First-principles data

Q: What does DFT-r2SCAN give for the (11-20) surface plane of MAX-phase V2GaC (5.8 Å film)?
A: The mean nearest-neighbour distance is 2.105 angstrom, the z_max − z_min of the slab's atomic positions is 4.495 angstrom and the closest atom–atom distance is 1.918 angstrom.

Task: estimate the DFT-r2SCAN result for Mg3Y3PtSi2 (P31m).
Answer: a-axis length 7.238 angstrom and lattice constant c 4.240 angstrom

Task: estimate the HISS result for the (110) surface plane of strontium hexafluorogermanate (#225) (14.9 Å film).
Answer: calculated minimum direct band gap 8.117 eV

Task: estimate the WC result for a (110) film of TaCuZn2 (about 8 Å thick, with Co for the outermost Cu).
Answer: density of states N(E) averaged over approximately EF ± 0.2 eV 0.720 states/eV per atom, spin polarization near the Fermi level -33.72 % and maximum site-projected spin moment 1.274 Bohr magnetons

Q: What does DFT-HSE06 give for Pd2Au5Ag2 (#12)?
A: The calculated electronic band gap is 0.00 eV.

Q: What does MACE-MPA-0 (machine-learned potential) give for a neutral Ta vacancy (V_Ta) (next to 12 Cr, 3 Ga and 1 Ta) in Ta3Cr8Ga (#156) (36-atom cell, from the pure elements)?
A: The E_form is 3.64 eV.

Q: What does PBEsol+DMFT give for Cd on the Cu site (Cd_Cu) in copper(II) aluminate (#141) (1 in 4)?
A: The maximum dynamically screened moment of a d shell in the paramagnetic state is 0.950 Bohr magnetons and the instantaneous d-shell moment (maximum over sites) is 0.977 Bohr magnetons.

Task: estimate the DFT-r2SCAN result for RbCeSe2 (#166).
Answer: maximum site-projected spin moment 1.001 Bohr magnetons